First-principles data

We ran hybrid DFT (HSE06) on C7H11NO5 (P-1) and found that its computed band gap is 3.78 eV.
We ran hybrid DFT (HSE06) on C6H18CoHgN4S5Sb2 (P-1) and found that its computed band gap is 2.79 eV.
When C9H21P (P-1) is calculated with hybrid DFT (HSE06), the computed band gap is 5.62 eV.
When RbEu2I5 (P21/c) is calculated with hybrid DFT (HSE06), the computed band gap is 3.52 eV.